DFT results

| Crystal | System | Theory | Remark | E(singlet) − E(triplet) [kJ/mol] |
|---|---|---|---|---|
| gaseous Rh(acac) | acac: acetylacetonate | PW6B95-D3(BJ)//ωB97X-D3(BJ) | the singlet is spin-contaminated, so the true gap may be twice this; a ground state's spin is unsure | -4.1 |
| gaseous W(SiH3O)2Cl2 | - | ωB97M-V//ωB97X-D3(BJ) | strong spin-orbit coupling is left out | 5.9 |
| gaseous Co(CH3)(CO)2 | - | ωB97M-V//ωB97X-D3(BJ) | the singlet is spin-contaminated, so the true gap may be twice this | 46.1 |
| gaseous Ni(SiH3)Cl | - | r2SCAN-D4//ωB97X-D3(BJ) | the singlet is spin-contaminated, so the true gap may be twice this | 14.9 |